{"compound": "Sb1 Sr1 Zr1", "space_group": "I4/mmm", "method": "r2SCAN+rVV10", "volume [Å^3/atom]": 29.2}
{"compound": "P1 Te2 Zr2", "space_group": "R-3m", "method": "r2SCAN+rVV10", "shear modulus G [GPa]": 30.2, "Young's modulus (Y) [GPa]": 74.1}
{"compound": "Co1 Nb2 Os1 Sn2(102) surface", "space_group": "I-42d", "method": "DFT (r2SCAN)", "γ_surf [J/m2]": 1.97}
{"compound": "Hf1 Ni1 O3", "space_group": "R-3", "method": "r2SCAN+U", "formation energy per atom [eV per atom]": -2.72}
{"compound": "Mn1 Si6 V2(201) surface", "space_group": "C222", "method": "DFT (r2SCAN)", "γ_surf [J/m2]": 1.91}
{"compound": "Cr1 Gd2 O8 Si1", "space_group": "I-4m2", "method": "DFT (r2SCAN)", "remark": "the magnetic order is undecided", "magnetization M [μ_B/atom]": 0.00}
{"compound": "TiFeCuSb", "space_group": "F-43m", "system": "(110) surface", "method": "DFT (r2SCAN)", "γ_surf [J/m2]": 0.97}
{"compound": "Cu4 Ge1(121) surface", "space_group": "I4/m", "method": "the study of adsorption in HSE06+D4 (starting from r2SCAN's structures)", "HSE06-D4 E_ad of H [eV]": -0.44, "HSE06-D4 E_ad of S [eV]": -1.28, "hydrogen adsorption energy minus sulfur adsorption energy using HSE06 with the D4 dispersion correction [eV]": 0.84}
{"compound": "CaNi2In2", "space_group": "C2/m", "method": "DFT (r2SCAN)", "magnetization M [μ_B/atom]": 0.00}
{"compound": "monoclinic CaGa2O4", "method": "DFT (r2SCAN)", "formation energy per atom [eV per atom]": -2.46}
{"compound": "AgAlSiTe4", "space_group": "I-4", "method": "r2SCAN+rVV10", "computed E_g [eV]": 1.37}
{"compound": "Ta4Mo3Os", "space_group": "Pmmm", "method": "DFT (r2SCAN)", "shear modulus G [GPa]": 114, "Young's modulus (Y) [GPa]": 299}
{"compound": "Co5Ni2", "space_group": "C2/m", "method": "DFT (r2SCAN)", "formation energy per atom [eV per atom]": 0.00}
{"compound": "Cu9 Ga2 Ir1 Ni1 Pt3", "space_group": "Pm", "method": "r2SCAN+rVV10", "volume [Å^3/atom]": 12.5}
{"compound": "Al1 Rb1 Te2", "space_group": "C2/c", "method": "hybrid DFT (HSE06)", "computed E_g [eV]": 2.66}
{"compound": "Al2 As1 In1 Se4 Zn1", "space_group": "P1", "system": "nitrogen on the selenium site", "method": "the study of a defect in DD-RSH-CAM (on r2SCAN+rVV10's structures)", "acceptor charge transition level (CTL) of the defect above E_V in DD-RSH-CAM [eV]": 0.50, "DD-RSH-CAM depth of the defect's deepest level from the nearer band edge [eV]": 0.50}
{"compound": "Al3 Co3 Ni2", "space_group": "P4/mmm", "method": "DFT (r2SCAN)", "compression modulus [GPa]": 178}
{"compound": "Pr2 Pt1 S5", "space_group": "Pbam", "method": "DFT (r2SCAN)", "formation energy per atom [eV per atom]": -1.64}
{"compound": "Al3 B1 C3", "space_group": "P-3c1", "method": "the study of doping limits (r2SCAN, against HSE06's band edges)", "E_pin(p-type) − E_VBM [eV]": 0.14, "E_C − E_F at the n-type doping limit [eV]": -0.21, "doping limit (lesser of n-type and p-type) [eV]": -0.21}
{"compound": "Ca1 Cd1 O2", "space_group": "I4_1/amd", "method": "hybrid DFT (HSE06)", "volume [Å^3/atom]": 13.3}
{"compound": "B3 Ba3 Br1 O9 Pb2", "space_group": "C222_1", "method": "r2SCAN+rVV10", "mass per unit volume [g cm⁻³]": 6.03, "decomposition energy (negative if stable) [meV atom⁻¹]": -13, "atomisation energy per atom [eV per atom]": 5.88}
{"compound": "Ba1 Li2 Mg6 O20 Ti6", "space_group": "R-3", "method": "r2SCAN+U", "mass per unit volume [g cm⁻³]": 3.96, "decomposition energy (negative if stable) [meV atom⁻¹]": 64}
{"compound": "Mo36 N19", "space_group": "Cm", "method": "DFT (r2SCAN)", "shear modulus G [GPa]": 149, "Young's modulus (Y) [GPa]": 386}
{"compound": "Ca1 O12 W6", "space_group": "R-3", "method": "DFT (r2SCAN)", "volume [Å^3/atom]": 12.5}